Calculated properties

HSE06 + one-dimensional multiphonon theory predicts that the Si(Al) defect in AlN (net spin 1 μB at charge 0 and 0 μB at charge -1) (remark: one charge is never the lowest (negative U); such values missed their lab check badly, and real capture can be far faster) has a direct multiphonon capture cross-section at 300 K (electron capture at charge 0) of 3.6e-19 cm², a direct multiphonon capture cross-section at 150 K (electron capture at charge 0) of 5.8e-22 cm², a direct multiphonon capture cross-section at 450 K (electron capture at charge 0) of 8.2e-18 cm², a direct multiphonon capture coefficient at 300 K (electron capture at charge 0) of 7.7e-12 cm³/s and an activation energy of the capture cross-section near 300 K (electron capture at charge 0) of 0.23 eV.
rev-vdW-DF2 predicts that the surface reaction HCO* → CO* + H* on the Si-terminated PtSi(011) surface (axes b < a < c) has a C-H distance in the transition state (breaking bond) of 1.66 Å, a magnitude of the transition state's imaginary frequency (rigid slab) of 785 cm-1, a net Bader charge on the adsorbate in the transition state of -0.80 e and a zero-point correction to the forward barrier of -0.18 eV.
optB88-vdW//rev-vdW-DF2 gives cyclo[CH(SiCl3)CHCHCHCH]* on Si-terminated C54-TiSi2(111) (remark: the same calculation in rev-vdW-DF2 missed its lab check on binding energies) a harmonic free energy of adsorption at 10 Pa (200 °C) of 0.58 eV, a harmonic free energy of adsorption at 10 Pa (300 °C) of 0.88 eV and a harmonic free energy of adsorption at 10 Pa (400 °C) of 1.18 eV.
PBEsol on HSE06 geometries gives the (Ge(Si)–C(N)) defect complex in β-Si3N4 (charge 0, spin 1/2, on the N site with 3 Si at a mean 1.73 Å, about Cs symmetry, nucleus: Si with 3 N at 1.73 Å and 1 C at 1.80 Å, 1.8 Å from the atom with the most spin, mean of 2 alike) (remark: the isotropic part lacks core polarization) an isotropic ²⁹Si hyperfine coupling a of 29.7 MHz and an axial ²⁹Si hyperfine coupling b (A∥ = a + 2b) of -1.25 MHz.
rev-vdW-DF2 gives CH3CH2CH2* → CH3CH2CH* + H* on the Sc/Si-terminated ScSi(010) surface (lattice constants c < a < b) (remark: the program warned about an electronic state) a C-H distance in the transition state (breaking bond) of 1.85 Å, a magnitude of the transition state's imaginary frequency (rigid slab) of 884 cm-1, a net Bader charge on the adsorbate in the transition state of -1.21 e and a zero-point correction to the forward barrier of -0.23 eV.
optB88-vdW//r2SCAN+rVV10 predicts that MoO2Cl2 adsorbed on a full inhibitor layer of pyridine (bound by pyridine → C5H4N* + ½ H2; 4.5 per nm²) on clean TiN(100) surface (1.78 nm² cell) (remark: not checked against measurements; the adsorbed precursor is ionized, so this holds only at about one per cell) has a molecular adsorption energy (negative if bound) of -1.15 eV.
B3LYP-D4/C-PCM with 12 explicit outer waters predicts that [Se(OH)3]⁺(aq) (trigonal pyramidal, singlet) has a mean bond length from Se to hydroxide of 1.733 Å, a mean number of hydrogen bonds donated to the outer waters of 3 and a mean number of hydrogen bonds accepted from the outer waters of 1.5.
r2SCAN+rVV10 gives Sn-doped polar orthorhombic (Pca2_1) ZrO2 with Sn on 6.25% of the cation sites and uncompensated vacancies on 3.12% of the O sites (stress-free, one quasi-random Zr30Sn2O62 cell, single domain, axis 1 the long one and 3 along the polarization as counted from fluorite) a clamped-ion piezoelectric constant e33 of 0.68 C/m², an internal-strain part of the piezoelectric constant e33 of -2.06 C/m² and a clamped-ion elastic constant C33 of 403 GPa.
DFT-HSE06 predicts that a Ga atom (bonded to 1 H at 1.57 Å, 1 O at 1.86 Å and 2 As at 2.48 to 2.59 Å; 0.5 Å into the In0.5Ga0.5As from the interface) in a stack of Al2O3 on the cation-terminated In0.5Ga0.5As(001) surface (remark: one small model of the interface; the alloy is an ordered stand-in) has an intrinsic-atomic-orbital (IAO) charge of Ga (ground state) of 0.48 e.
HSE06 on r2SCAN geometries predicts that an H atom (neighbours In at 1.84 Å (which has 5 O), In at 2.23 Å (5 O); nearest O at 2.63 and 2.82 Å) at an O vacancy holding one H (charge -1; as H on metal; the missing O was bonded to 2 In and 2 Zn; nearest metals In at 2.2 Å, In at 2.2 Å, Zn at 2.5 Å, Zn at 2.9 Å and Zn at 3.0 Å) in amorphous InGaZnO_x (In/Ga/Zn molar ratio 2/1/2) (remark: such values missed their lab check, which had only other elements; a learned potential made the glass; it may ionize in a larger cell; metals trap two of the electrons, and in HSE06 such forms are almost never as stable as charge +1; includes a lasting rearrangement of the glass) has a quadrupole coupling C_Q of ²H of 0.035 MHz and a field-gradient asymmetry η of 0.72.
ωB97X-D3(BJ) gives gaseous Ru(OH)2 (name: dihydroxoruthenium) a zero-point energy of 0.665 eV, a lowest harmonic wavenumber of 125 cm-1 and a highest harmonic wavenumber of 3930 cm-1.
r2SCAN molecular dynamics predicts that one impact of a neutral 4 eV Xe atom on bare Pt(111) (incident at 45° from the normal, on a line that passes 1.61 Å from Pt at the top and 1.20 Å from Pt at the top, slab at 0 K, depths below the host's highest atom, negative above it) (remark: one trajectory, not a mean) has a distance from the projectile to its nearest atom (at 136.8 fs) of 2.40 Å, a distance from the projectile to its nearest atom (at 172.8 fs) of 2.70 Å, a distance from the projectile to its nearest atom (at 244.8 fs) of 3.03 Å, a distance from the projectile to its nearest atom (at 316.8 fs) of 3.47 Å, a distance from the projectile to its nearest atom (at 388.8 fs) of 4.17 Å and a distance from the projectile to its nearest atom (at 460.8 fs) of 4.73 Å.
PBEsol ΔSCF on r2SCAN+rVV10 geometries predicts that a surface W atom (bonded to 10 W, and to Al of the adsorbate; level with the adsorbate-free surface's top heavy atom; one of 3 alike) beside reacted AlMe3 (split into CH3Al (on W) and 2 × CH3 (on W)) on adsorbate-free W(110) (coverage 0.88 per nm²) (remark: its lab check passed, but had no case like this; other products may be lower) has a core-level W 4f7/2 binding energy (from the Fermi level, calibrated to one measured line) of 30.98 eV and a core-level W 4f7/2 binding-energy shift (relative to the substrate's own line) of -0.41 eV.
ωB97M-V//ωB97X-D3(BJ) gives the gas-phase DEA channel SO(OH)2 + e⁻ → SO(OH)⁻ + OH (parent molecule: sulfurous acid) (remark: not checked against measurements) a thermochemical threshold energy at 0 K of 2.13 eV.
ωB97M-V/SMD//B3LYP-D4 predicts that the wet-etch step in which aqueous H2O2 breaks the Al-O bond of the Al2O3 cluster model Al(OH)2(H2O)-OAl(OH)2(H2O) while keeping its own O-O bond (3 further explicit waters, etchant at 1 mol/L, a path on which the metal first binds the new group) (remark: this method missed its lab check; the metal has fewer neighbors than in many solids, so may react far more easily than its film; the metal may hold too few waters; ωB97M-V's barriers on metals are below measured ones; forms with a further bridge, which can be much lower, were left out) has a Gibbs energy barrier at 25 °C (largest rise from the reactants or any minimum reached first) of 55.9 kJ/mol and a log10 of the Eyring rate per bond in s⁻¹ (25 °C, 1 mol/L of etchant) of 3.0.
ωB97M-V//ωB97X-D3(BJ) predicts that gaseous Ge(SH) (name: (sulfanyl)germanium) (remark: not checked against measurements) has a vertical ionization energy of 7.33 eV, an adiabatic ionization energy of 7.26 eV, a vertical electron affinity of 0.74 eV, an adiabatic electron affinity of 0.92 eV and an anion vertical detachment energy of 1.04 eV.
HSE06 ΔSCF on r2SCAN+rVV10 geometries gives a C atom (in C2H9N2Si; bonded to 3 H and Si; one of 2 alike) of the adsorbed product of the step O-SiMe2(NMe2)* + N2H4 → O-SiMe2(NHNH2)* + HNMe2 (earlier: SiMe2(NMe2)2 binds at O-H and loses NMe2 as HNMe2) on hydroxylated α-cristobalite SiO2(101) (single silanols, 4.9 OH/nm²) (coverage 0.61 per nm²) (remark: its lab check passed, but had no case like this; the product may have lower forms) a core-level C 1s binding energy (from the vacuum level of the adsorbate-free surface, calibrated to one measured line) of 290.10 eV.
PBE0-D3(BJ) predicts that gaseous Al(SiH3)Cl2 has a dipole moment of 1.55 D, a HOMO energy of -8.33 eV, a calculated HOMO-LUMO gap of 6.43 eV, a zero-point energy of 72.5 kJ/mol, a standard entropy at 298 K of 348 J/(mol K) and a harmonic wavenumber of the strongest infrared band of 848 cm-1.
transition-state theory on r2SCAN+rVV10 (no better than guessing on published processes) gives the initial uptake of pentakis(dimethylamido)tantalum with no inhibitor on pristine Ru(0001) compared to a-SiO2 with a surface OH density of 4.1 per nm² (precursor at 10 Pa) (remark: this method missed its lab check on sticking probabilities; first steps on ideal surfaces, not a film's selectivity; one patch of a glass that a learned potential made; the slab has a lower form; this approach missed its lab check on selectivity; uptake on Ru(0001) may be too high) a log10 of the uptake rate on Ru(0001) over that on SiO2 (150 °C) of 0.0, a log10 of the uptake rate on Ru(0001) over that on SiO2 (250 °C) of 0.0 and a log10 of the uptake rate on Ru(0001) over that on SiO2 (350 °C) of 0.0.
r2SCAN+rVV10 gives a supported Cu_4 cluster on a single layer of MoTe2 (lowest flat-lying form) a shortest Cu-Cu distance within the cluster of 2.27 Å, a shortest distance to a surface Te atom of 2.50 Å, a net Bader charge on the cluster of 0.10 e, a net Hirshfeld spin moment on the cluster of 0.0 μB and an adhesion energy against the free cluster frozen in this shape (positive if bound) of 2.70 eV.
r2SCAN+rVV10 gives the reaction SiCl4(g) → SiCl3* + Cl* (dissociative adsorption; SiCl3 goes to the C atom and Cl to the Si atom) at an atom of a step's edge and the lower terrace's nearest (bare C and bare Si) on otherwise H-terminated 4H-SiC(0001) with bilayer steps (2.62 nm² cell) a zero-point correction to the activation barrier (from the adsorbed state) of 0.02 eV, a zero-point correction to the transition-state energy (relative to the separated reactants) of 0.03 eV, a zero-point correction to the adsorption energy before reaction of 0.01 eV and a zero-point correction to the reaction energy (from the separated reactants to the product) of 0.06 eV.
ωB97M-V//ωB97X-D3(BJ) gives gaseous SiF3(NEtMe) (name: (ethylmethylamino)trifluorosilane) a N 2p share of the orbital emptied by vertical ionization of 68 %, a H 1s share of the orbital emptied by vertical ionization of 13 %, a C 2p share of the orbital emptied by vertical ionization of 10 % and a root-mean-square radius of the orbital emptied by vertical ionization of 1.5 Å.
LAK on r2SCAN geometries gives a Zn atom (bonded to 5 O; 3.88 Å from the defect) at interstitial H (charge -1; as H on metal; nearest metals Zn at 1.6 Å, Zn at 1.8 Å, In at 2.7 Å, In at 2.7 Å and Zn at 3.2 Å) in InGaZnO4 (amorphous) (remark: such values missed their lab check; a learned potential made the glass; usually not the lowest form at this charge; includes a lasting rearrangement of the glass) a quadrupole coupling C_Q of ⁶⁷Zn of 22.1 MHz.
r2SCAN+rVV10 predicts that wurtzite-type GaN with antimony substituted on 33.3% of the cation sites (stress-free, one quasi-random Ga32Sb16N48 cell) (remark: not checked against measurements) has a static permittivity perpendicular to c (at fixed strain) of 18.16 and a static permittivity along c (at fixed strain) of 28.28.